At the r2SCAN level, Ge2 Pd2 Yb1 (I4/mmm) (remark: metallic, and in good metals electrons carry most of the heat) shows a K/G of 3.42, a vl of 3.90 km/s, a shear wave velocity of 1.79 km/s, an average sound speed v_avg of 2.01 km/s, a Debye temperature θD of 227 K and a minimum phonon thermal conductivity of 0.60 W m⁻¹ K⁻¹.
According to r2SCAN, Ca1 Mn3 P2 (C2/m) (remark: metallic, and in good metals electrons carry most of the heat) has a K/G of 1.45, a vl of 4.92 km/s, a shear wave velocity of 2.95 km/s, an average sound speed v_avg of 3.26 km/s, a Debye temperature θD of 373 K and a minimum phonon thermal conductivity of 0.89 W m⁻¹ K⁻¹.
At the r2SCAN level, Au2 Pd9 Pt1 (P4/mmm) (remark: metallic, and in good metals electrons carry most of the heat) shows a K/G of 3.69, a vl of 4.25 km/s, a shear wave velocity of 1.89 km/s, an average sound speed v_avg of 2.14 km/s, a Debye temperature θD of 256 K and a minimum phonon thermal conductivity of 0.72 W m⁻¹ K⁻¹.
According to r2SCAN, Ni1 Sb1 Ti2 (P2₁/m) (remark: metallic, and in good metals electrons carry most of the heat) has a K/G of 2.34, a vl of 5.48 km/s, a shear wave velocity of 2.86 km/s, an average sound speed v_avg of 3.20 km/s, a Debye temperature θD of 370 K and a minimum phonon thermal conductivity of 0.94 W m⁻¹ K⁻¹.
At the r2SCAN+rVV10 level, C₁₂H₁₂F₆N₄Si (P1̄) shows a K/G of 3.12, a vl of 4.63 km/s, a shear wave velocity of 2.20 km/s, an average sound speed v_avg of 2.47 km/s, a Debye temperature θD of 355 K and a minimum phonon thermal conductivity of 1.2 W m⁻¹ K⁻¹.
At the r2SCAN level, In2 Pt1 Y1 (Cmcm) (remark: metallic, and in good metals electrons carry most of the heat) shows a K/G of 2.32, a vl of 4.04 km/s, a shear wave velocity of 2.12 km/s, an average sound speed v_avg of 2.37 km/s, a Debye temperature θD of 252 K and a minimum phonon thermal conductivity of 0.59 W m⁻¹ K⁻¹.
At the r2SCAN level, Ta2 W3 (P4/mmm) (remark: metallic, and in good metals electrons carry most of the heat) shows a K/G of 2.72, a vl of 4.70 km/s, a shear wave velocity of 2.33 km/s, an average sound speed v_avg of 2.62 km/s, a Debye temperature θD of 306 K and a minimum phonon thermal conductivity of 0.80 W m⁻¹ K⁻¹. As measured, Ta0.40W0.60 (alloy, A2 (bcc), Im-3m) has a Debye temperature of 317 K (calorimetric, low-temperature limit).
At the r2SCAN+U level, Ba3 Cr1 O9 Ta2 (C2/m) shows a K/G of 1.77, a vl of 5.69 km/s, a shear wave velocity of 3.23 km/s, an average sound speed v_avg of 3.59 km/s, a Debye temperature θD of 444 K and a minimum phonon thermal conductivity of 1.2 W m⁻¹ K⁻¹.